Computed values

formula & case & method & remark & initial-state contribution to the In 1s binding energy shift from the average over In atoms in the defect-free film [eV] & ΔE$_B$(In 1s, initial state) with respect to the same site in the defect-free cell [eV] \\
\hline
low-density a-InGaZnO$_4$ model with ρ = 5.24 g·cm⁻³ & In atom (bonded to 6 O; 3.39 Å from the defect) at interstitial H (charge +1; as a hydroxyl; nearest metals Ga at 2.4 Å, Zn at 2.4 Å, In at 3.1 Å, Ga at 3.3 Å and Ga at 3.3 Å) & r²SCAN & not checked against measurements; a learned potential made the glass; without the cell's charged background, about 0.2 eV higher per unit of positive charge; with the core hole its sign may differ & 0.45 & 0.19 \\